Ta2Co3Si (space group P6_3/mmc, hexagonal) | r2SCAN | V/N 12.5 Å³/atom
Mg2ScPd2 (space group P-3m1) | LDA | electronic DOS in a window of about ±0.4 eV centered on the Fermi energy 0.549 states/eV per atom
Y3RhIn2Al3 (space group P-62m), (10-10) surface, 6.2 Å film | r2SCAN+SOC (remark: doubtful) | electronic DOS in a window of about ±0.2 eV centered on the Fermi energy 0.890 states/eV per atom
La4In2O (space group I4/mmm, tetragonal), (100) surface plane, 7.3-Å-thick slab | PBEsol | γ_surf 0.91 J/m2
BaLaBi (space group I4/mmm, tetragonal), La_Ba^{0}, 30-atom supercell, referenced to the pure elements | PBEsol | defect formation energy 0.46 eV
KAuGa2Te4 (space group I-4, tetragonal) | PBEsol (remark: doubtful: the cell and its end members may not have kept one structure) | mixing enthalpy with respect to I-42d AuGaTe2 and I-42d KGaTe2 109.8 meV per atom
InGa4Sb5 (space group I-4, tetragonal), (100) surface plane, 14.7-Å-thick slab | HISS+SOC | conduction band minimum below the vacuum level 3.94 eV
DyAgSn (space group P6_3mc, hexagonal) | BEEF-vdW | spin polarization P close to the Fermi level -85.79 % | largest local magnetic moment (spin contribution) 4.556 μB
VPt8, thin (110)-oriented layer, thickness ≈ 12 Å, Au substituted for the outermost Pt | PBEsol+DMFT | calculated energy band gap 0.00 eV
SrLaAsS (space group R3m, rhombohedral), S_i^{0}, 28-atom supercell, referenced to the pure elements | PBEsol | defect formation energy 0.47 eV
LiNbO2 (space group P63/mmc), Co substituting for Nb, 5.56% Co | HSE06 | calculated electronic gap between occupied and empty levels 0.665 eV | total spin moment per cell 4 μB | largest local magnetic moment (spin contribution) 2.479 μB
In2Ga3Al3Sb8 (space group P1, triclinic), Te_Sb (site 6 of 8), 1 out of 16 | HSE06 | calculated electronic gap between occupied and empty levels 0.000 eV
L12 Pt3Ag, Sc_Pt, 1 out of 24 | r2SCAN | electronic DOS in a window of about ±0.4 eV centered on the Fermi energy 0.751 states/eV per atom
HfTi2SiO8 (space group Imm2), neutral Si-on-Ti antisite (site 1 of 2), 48-atom cell, from the pure elements | PBEsol (remark: doubtful: the cell's symmetry or starting geometry may have kept it from a lower structure) | defect formation energy 1.64 eV
HgTe (space group F-43m), Zr substituting for Hg, 1 in 16 | PBEsol (remark: doubtful: the moment doesn't fit the electron count, so bands are partly filled on this k-mesh) | total spin moment per cell 1 μB | largest local magnetic moment (spin contribution) 0.487 μB
Cs5KH4F2 (space group C2/m, monoclinic) | PET-MAD-S 1.6 (machine-learned potential) | V/N 28.5 Å³/atom